Calculated properties

[rev-vdW-DF2] ZrO2(-111) (monoclinic, clean surface), ordered monolayer of the thiol C11H25NS (R-SH → RS* + H*, R = 11-aminoundecyl, H* on a surface anion), molecular coverage 2.25 nm⁻², 1 per periodic cell: number of gauche defects in the chains = 0 per cell, average number of bonds formed with the substrate = 2 per molecule, average S–Zr bond length (molecule–surface) = 2.75 angstrom